Calculated properties

Crystal & Symmetry & System & measured & Theory & Remark & Result \\
\hline
tetragonal SnGeS$_{4}$ & I4$_{1}$/a & - & - & rev-vdW-DF2 & - & computed lowest direct band-gap energy E$_{dir}$ 0.861 eV \\
Sc2InN3 & C2/m & (100) surface, 20.4 Å film & - & PBE & - & ionization potential (IP) 3.94 eV \\
TiNbB4 & P6/mmm & - & - & r²SCAN & - & electronic density of states near the Fermi level (within about 0.4 eV) 0.247 states/eV per atom \\
2H-SiC & P6$_{3}$mc & substitutional gallium impurity at the silicon site, 5.56% Ga & - & PBEsol & doubtful & average distance from the dopant site to its 4 nearest neighbors 2.020 Å \\
orthorhombic BiSeCl (001) & Pnma & 15.6 Å film & - & HSE06@PBE & - & ionization potential (IP) 6.50 eV \\
monoclinic RuNiGeSi (001) & P2$_{1}$ & 14.1 Å film & - & PBEsol & - & work function 4.75 eV \\
hexagonal HfZrAs$_{2}$ & P$\bar{6}$m2 & - & - & PBE & - & electronic density of states near the Fermi level (within about 0.4 eV) 0.344 states/eV per atom \\
C & Fd-3m & (110) surface, 3.8 Å film, hydrogen-capped & - & r²SCAN & - & slab thickness between the outermost non-H nuclei 2.470 Å; d$_{min}$ (non-H atoms only) 1.523 Å \\
δ-WN & P-6m2 & (11-20) surface, 10.0 Å film & WN (phase not stated): work function = 5 eV (capacitor top electrode material) & r²SCAN & - & work function 4.48 eV \\
alpha-Zr (0001) & P6$_{3}$/mmc & 15.5 Å film & - & PBE & - & electronic density of states near the Fermi level (within about 0.2 eV) 1.334 states/eV per atom \\
Cs2NaInF6 & Fm-3m & K substituting for Na, 1 in 4 & - & PBE & - & substitution energy 0.05 eV \\
Ta$_{3}$NbC$_{2}$S$_{4}$ & - & atomically thin sheet & - & r²SCAN & doubtful & work function 5.63 eV \\